Computed values

## 2×1-reconstructed Si(100) with OH and H sharing each dimer and no alternation of the OH side along the row, reaction O-H* + Hf(NEtMe)4 → O-Hf(NEtMe)3* + HNEtMe (first ligand exchange), 1.18 nm² cell
r2SCAN+rVV10 results
remark: not checked against measurements; crowded by its periodic images
adsorption energy prior to reaction, negative for binding: -1.32 eV

## amorphous SiO$_{2}$ terminated with free OH groups at 1.4 per nm², etch step (*O)3Si(OH) + HF(g) → (*O)3SiF + H2O(g) (HF replacing OH), at the Si that starts bonded to O at 1.62, O at 1.64, O at 1.64 and O at 1.66 Å, whose 1.62 Å bond breaks, 1.45 nm² cell
r2SCAN+rVV10 results
remark: not checked against measurements; one patch of a glass that a learned potential made; one site of one small amorphous model; the surface is metastable, as it has a lower form
pre-reaction adsorption energy (negative = favorable): -0.46 eV